Calculated properties

We ran DFT (r2SCAN) on Zr-site Hf (next to 6 N) in Zr5C2N3 (R-3m) (with 20% hafnium) and found that its average DOS within approximately ±0.4 eV of the Fermi level is 0.238 states/eV per atom.

When CoPdPtNi (Pm) is calculated with rVV10, the average DOS within approximately ±0.4 eV of the Fermi level is 1.298 states/eV per atom, the DOS spin polarization near EF is -53.44 % and the maximum local spin moment is 1.879 Bohr magnetons.

When Si-site Zn (10-fold site) in NiCoSi4 (R-3m) (1 out of 16) is calculated with DFT (PBEsol), the average DOS within approximately ±0.4 eV of the Fermi level is 0.269 states/eV per atom.

When the PtIrSi2(100) surface (Pmn21) (7.1 Å slab) is calculated with WC, the average DOS within approximately ±0.4 eV of the Fermi level is 0.443 states/eV per atom.

We ran DFT (r2SCAN) on Na-site Mg in AlNaSi (P4/nmm) (with 25% magnesium) and found that its average DOS within approximately ±0.4 eV of the Fermi level is 0.199 states/eV per atom.

When AlNiO3 (R-3) is calculated with DFT (PBEsol), the average DOS within approximately ±0.4 eV of the Fermi level is 0.429 states/eV per atom, the DOS spin polarization near EF is 94.43 % and the maximum local spin moment is 0.767 Bohr magnetons.

We ran DFT (PBE) on IrRhCo2 (Pmm2) and found that its average DOS within approximately ±0.4 eV of the Fermi level is 1.405 states/eV per atom, its DOS spin polarization near EF is 2.73 %, its maximum local spin moment is 1.523 Bohr magnetons and its E_mix (ref. Co3Ir and Rh3Ir, both Pmm2) is 12.64 meV/atom.

We ran WC on Se-site S in pyrite-type copper diselenide (with 6.25% sulfur) and found that its average DOS within approximately ±0.4 eV of the Fermi level is 0.559 states/eV per atom.

We ran LAK on Cl substituting for N (site 2 of 2) in Ti4CN3 (Pmmm) (16.7% Cl) and found that its average DOS within approximately ±0.4 eV of the Fermi level is 0.399 states/eV per atom.

We ran DFT (r2SCAN) on Al-site Sn in AlNi4La (P-6m2) (1 out of 6) and found that its average DOS within approximately ±0.4 eV of the Fermi level is 0.632 states/eV per atom.

We ran DFT (r2SCAN) on Si substituting for As in CuPt-ordered Ga2AsSb (R3m) (1 in 7) and found that its average DOS within approximately ±0.4 eV of the Fermi level is 0.124 states/eV per atom.

We ran revPBE on Ti4GeSi7 (C2) and found that its average DOS within approximately ±0.4 eV of the Fermi level is 0.365 states/eV per atom.

We ran rev-vdW-DF2 on a neutral Ir monovacancy in IrNbTa2 (Fm-3m) (cell size N_atoms = 32) and found that its average DOS within approximately ±0.4 eV of the Fermi level is 0.550 states/eV per atom.

We ran DFT (PBEsol) on Zr2Hf3N5 (C2/m) and found that its average DOS within approximately ±0.4 eV of the Fermi level is 0.303 states/eV per atom.

Experiment gives Ni3Fe (Cu3Au type, Pm-3m) an ordered moment of 2.99 μB (for Fe, ordered state). We ran WC on Ni3Fe (Fm-3m) and found that its average DOS within approximately ±0.4 eV of the Fermi level is 1.190 states/eV per atom, its DOS spin polarization near EF is -54.62 % and its maximum local spin moment is 2.885 Bohr magnetons.

We ran DFT (PBE) on B-site Cl (site 2 of 3) in ω-tungsten diboride (1 out of 32) and found that its average DOS within approximately ±0.4 eV of the Fermi level is 0.287 states/eV per atom.

We ran MS2 on a neutral Ti monovacancy (site 2 of 3) in Al8TaTi3 (Imm2) (cell size N_atoms = 24) and found that its average DOS within approximately ±0.4 eV of the Fermi level is 0.423 states/eV per atom.

We ran WC on Sr-site Zr in CdSr (Pm-3m) (with 12.5% zirconium) and found that its average DOS within approximately ±0.4 eV of the Fermi level is 0.675 states/eV per atom.

When a neutral W antisite on the Ta site in WTaN2 (P3m1) (-1.2% biaxial strain in the (0001) plane, 36-atom supercell) is calculated with revTPSS, the average DOS within approximately ±0.4 eV of the Fermi level is 0.397 states/eV per atom.

We ran DFT (PBE) on a neutral Bi monovacancy in bismuth oxytelluride (I4/mmm) (cell size N_atoms = 25) and found that its average DOS within approximately ±0.4 eV of the Fermi level is 0.334 states/eV per atom.

When CrTiC2 (R-3m) is calculated with DFT (r2SCAN), the average DOS within approximately ±0.4 eV of the Fermi level is 0.513 states/eV per atom.

When NiPdSi2 (Pmn21) is calculated with DFT (r2SCAN), the average DOS within approximately ±0.4 eV of the Fermi level is 0.279 states/eV per atom.

When Al-site Sn (12-fold site) in Al11La3 (C2/m) (1 out of 22) is calculated with DFT (r2SCAN), the average DOS within approximately ±0.4 eV of the Fermi level is 0.369 states/eV per atom.

We ran DFT (r2SCAN) on N substituting for C (site 2 of 3) in Ti8C5 (R-3m) (1 in 10) and found that its average DOS within approximately ±0.4 eV of the Fermi level is 0.452 states/eV per atom.

When ZnLi3 (Fm-3m) is calculated with DFT (r2SCAN), the average DOS within approximately ±0.4 eV of the Fermi level is 0.404 states/eV per atom.

We ran DFT (LDA) on O-site F (next to 2 Nb and 1 W) in VWNb2O8 (P2/m) (1 out of 16) and found that its average DOS within approximately ±0.4 eV of the Fermi level is 0.508 states/eV per atom, its DOS spin polarization near EF is 17.86 %, its total spin moment per cell is 1.461 Bohr magnetons and its maximum local spin moment is 0.563 Bohr magnetons.

We ran DFT (PBE) on Ga substituting for Sn in a sheet of SnCuO2 (11.1% Ga) and found that its average DOS within approximately ±0.4 eV of the Fermi level is 0.234 states/eV per atom.

We ran DFT (PBE) on α-elemental tin (Fd-3m) and found that its average DOS within approximately ±0.4 eV of the Fermi level is 0.106 states/eV per atom and its max. Γ phonon freq. (computed cell) is 172.9 cm^-1.

When a neutral Sn vacancy (site 2 of 4) in SnGe (P3m1) (32-atom cell) is calculated with rev-vdW-DF2, the average DOS within approximately ±0.4 eV of the Fermi level is 0.323 states/eV per atom.

We ran optB88-vdW on Al2Ti4CN (P-3m1) and found that its average DOS within approximately ±0.4 eV of the Fermi level is 0.429 states/eV per atom.

We ran DFT (PBE) on N-site H in NbTaCN (P3m1) (with 11.1% hydrogen) and found that its average DOS within approximately ±0.4 eV of the Fermi level is 0.462 states/eV per atom.

When Ti-site Mo in titanium(III) nitride (1 out of 16) is calculated with DFT (LDA), the average DOS within approximately ±0.4 eV of the Fermi level is 0.397 states/eV per atom.